Computed values

## monoclinic hafnium oxide in P2₁/c, C-Ti pair (C_O–Ti_Hf), charge +1, spin 1/2, on the O site with 3 Hf at a mean 2.08 Å, about C1 symmetry, nucleus: O with 3 Hf at 2.03 to 2.13 Å, 2.82 Å from the atom with the most spin
r2SCAN on HSE06 geometries results
remark: this charge is never the stable one; in a test radical the isotropic part was over 25% off the all-electron value
¹⁷O isotropic hyperfine coupling constant: -19.4 MHz
¹⁷O dipolar hyperfine coupling T (A∥ = a_iso + 2T): -4.99 MHz

## wurtzite ZnO in P63mc, Ag on Zn's site next to Na on Zn's site, charge 0, spin 1, about Cs symmetry, nucleus: O with 3 Zn at 1.96 to 1.97 Å and 1 Ag at 2.13 Å, 2.13 Å from the atom with the most spin
DD-PBE0 on HSE06 geometries results
¹⁷O isotropic hyperfine coupling constant: -2.71 MHz
¹⁷O dipolar hyperfine coupling T (A∥ = a_iso + 2T): 4.05 MHz
e²qQ/h for ¹⁷O: 1.61 MHz
Voronoi spin population of the atom: 0.083 electrons